DFT results

| Compound | Space group | System | Method | Remark | Electron-phonon resistivity at 300 K [μΩ·cm] | experimental value |
|---|---|---|---|---|---|---|
| Mo1 N1 Ta1 | P4/nmm | - | r²SCAN | - | 13 | - |
| Co1 Pt1 Si4 | P4/mmm | at 9 GPa | r²SCAN | - | 14 | - |
| rutile ruthenium(IV) oxide | - | +1% strain applied along the [100] axis | r²SCAN | - | 32 | unstrained RuO2 (P42/mnm): resistivity = 40 μΩ cm (298 K) |
| TaW2VP4 | P-6m2 | - | PBEsol | - | 16 | - |
| Au1 Ba1 Ga1 Sr1 | R3m | with the lattice vectors of BaSrIrGa | r²SCAN | - | 126 | - |
| Ca2 Ga2 Sr1 Zn2 | R-3m | - | r²SCAN | - | 44 | - |
| Nb1 Ta3 W4 | Pmm2 | - | PBEsol | - | 68 | - |
| Nb3Mo3AgAl | R3 | - | r²SCAN | doubtful | 162 | - |
| Hf2 N4 Nb1 Zr1 | P3m1 | - | PBEsol | - | 35 | - |
| N4 Ti1 V1 Zr2 | P3m1 | with the lattice vectors of Zr2TiNbN4 | r²SCAN | doubtful | 154 | - |
| Cd1 Pt1 Rh1 Zn1 | Pmmm | - | r²SCAN | - | 5 | - |
| Ir1 Nb1 | P2_1/m | - | PBEsol | - | 23 | - |
| B6 Ta2 Ti1 | P6/mmm | - | PBEsol | - | 6 | - |
| Mg1 Nb1 Zn2 | P4/mmm | - | PBEsol | - | 14 | - |
| MoV5 | Cmmm | - | r²SCAN | - | 26 | - |
| Ca1 Ga1 Lu1 Si1 | Amm2 | - | r²SCAN | - | 60 | - |
| Co1 Ir1 Ru1 Ta1 | Pmmm | - | PBEsol | - | 13 | - |
| Cu2 Rh1 | P-3m1 | - | PBEsol | - | 9 | - |
| PdCuS2 | Pmna | - | PBEsol | - | 32 | - |
| Ag1 Cu1 Li1 | P3m1 | with the lattice vectors of PdAgCu | r²SCAN | - | 8 | - |
| Ir2 Ni1 Sc3 | Cmmm | - | PBEsol | - | 7 | - |
| BaAuZnIn | R3m | - | PBEsol | - | 53 | - |
| Pd3Au | I4/mmm | - | r²SCAN | - | 12 | - |
| Au4 Rh1 Sc1 | C2/m | - | PBEsol | - | 21 | - |
| B11 AgTi | P4/nmm | - | r²SCAN | - | 11 | - |
| Nb3 W5 | C2 | - | PBEsol | - | 4 | - |
| Hf2 N4 Ti1 Zr1 | P2/m | with the lattice vectors of Hf2TiNbN4 | PBEsol | - | 14 | - |
| Ga5 La1 Rh1 | P4/mmm | - | PBEsol | - | 19 | - |
| LaNi2Ga | R-3m | on the lattice of LaNi2Si | r²SCAN | - | 29 | - |
| Al3 Cu3 Ir2 | P-62m | - | PBEsol | - | 13 | - |
| Ca1 Ga1 Pd1 Zn1 | R3m | - | r²SCAN | - | 29 | - |
| Ag1 Mo4 | I4/m | - | r²SCAN | - | 50 | - |